Calculated properties

crystal & symmetry & system & functional & remark & result \\
\hline
NiTiBaAs$_{2}$ & I$\bar{4}$m2, #119 & neutral Ni$_{\mathrm{Ti}}$ center, 25-atom host supercell & r²SCAN & doubtful: the moment doesn't fit the electron count, so bands are partly filled on this k-mesh & net spin moment of the cell 3.375 μB; largest spin moment on one atom 0.678 μB \\
Cu$_{6}$PdPt$_{5}$ & P2/m, #10 & - & r²SCAN & - & formation energy -0.15 eV/atom \\
Bi$_{4}$PdRh & P4/mmm, #123 & (101) face, 11.6 Å thick layer & HSE12s & - & work function 4.24 eV \\
Sn$_{3}$AgPd$_{5}$ & P6$_{3}$/mcm, #193 & - & GGA-PBEsol & without LO-TO splitting & highest zone-center phonon frequency 223 cm-1 \\
In$_{2}$AuPt$_{2}$La$_{3}$Mg & Amm2, #38 & - & EV93 & - & density of states within about 0.2 eV of the Fermi level 0.702 states/eV per atom \\
W$_{5}$Ta$_{3}$ & Im$\bar{3}$m, #229 & - & RPA@r2SCAN & - & formation energy -0.10 eV/atom \\
Cd10SSe5Te4 & P1 & As substituting for Te (site 1 of 4), 1 in 8 & GGA-PBEsol & doubtful: the moment doesn't fit the electron count, so bands are partly filled on this k-mesh & net spin moment of the cell 0.554 μB; largest spin moment on one atom 0.133 μB \\
TaP & I41md & As substituting for P, 1 in 18 & r2SCAN-L & doubtful: it includes the strain energy of another functional's geometry & substitution energy 0.88 eV \\
PtRh$_{2}$Nb & P4/mmm, #123 & neutral Rh$_{\mathrm{Nb}}$ center, 32-atom host supercell & HSE06 & - & density of states within about 0.4 eV of the Fermi level 0.579 states/eV per atom \\
VMoS2Se2 & Cm & - & vdW-DF-cx & - & net magnetic moment 0.13 μB/atom \\
MgK$_{2}$H$_{4}$ & I4/mmm, #139 & (001) face, 20.1 Å thick layer & GGA-PBEsol & doubtful: the cell may not be fully relaxed & ionization energy 3.66 eV \\
Ni$_{2}$PtFe$_{2}$Mn & P4mm, #99 & - & r²SCAN & not the ground state & net magnetic moment 1.90 μB/atom \\
GdO2 & C2/m & - & GGA-PBEsol & - & largest spin moment on one atom 6.849 μB \\
Ta4AlGe & P4/mcc & - & r²SCAN & - & density of states within about 0.4 eV of the Fermi level 0.557 states/eV per atom \\
Au$_{3}$Zr$_{2}$Mg & - & (101)-oriented film, ~12 Å thick ({301} of the parent tetragonal lattice), outermost Au replaced by Hg & GGA-PBEsol & - & work function 3.89 eV \\
InCuTe$_{2}$ & R3m, #160 & neutral Cu$_{\mathrm{i}}$ center, 28-site supercell, all Δμ = 0 relative to the elemental phases & MACE-MPA-0 (machine-learned potential) & - & formation energy 0.64 eV \\
MnBaP$_{2}$S$_{8}$ & P$\bar{3}$, #147 & (11$\bar{2}$0) face, 8.7 Å thick layer & r2SCAN+rVV10 & doubtful: the cell isn't fully relaxed & theoretical band gap 0.03 eV \\
La$_{6}$Sb$_{2}$AsTe$_{3}$ & P$\bar{1}$, #2 & neutral Te$_{\mathrm{Sb}}$ center, 36-atom host supercell & HSE06 & - & density of states within about 0.4 eV of the Fermi level 0.366 states/eV per atom \\
Sn$_{4}$RhLa$_{2}$ & Amm2, #38 & (110) face, 6.5 Å thick layer & GGA-PBEsol & - & surface energy 0.88 J/m2 \\
In$_{2}$Ti$_{2}$N & R$\bar{3}$m, #166 & (11$\bar{2}$0) face, 9.4 Å thick layer & AM05 & doubtful: it includes the strain energy of another functional's geometry & surface energy 1.46 J/m2 \\
Pt$_{2}$YCa & P4/mmm, #123 & (110) face, 12.2 Å thick layer & r²SCAN & - & theoretical band gap 0.00 eV \\
NiRh$_{3}$ & Pm$\bar{3}$m, #221 & (111) face, 4.3 Å thick layer & LDA & doubtful: it includes the strain energy of another functional's geometry & surface energy 2.60 J/m2 \\
Zn$_{4}$Cu$_{2}$Mg & R$\bar{3}$m, #166 & (0001) face, 6.2 Å thick layer & r2SCAN+D3(BJ)-ATM & doubtful & density of states within about 0.2 eV of the Fermi level 0.365 states/eV per atom \\
RuAg & R$\bar{3}$m, #166 & (11$\bar{2}$0) face, 6.8 Å thick layer & r²SCAN & - & work function 4.39 eV \\